With HSE, we obtain for tetragonal NiAg2Al4 in I4mm a mean density of states in a window of roughly ±0.4 eV centred on EF of 0.319 states/eV per atom.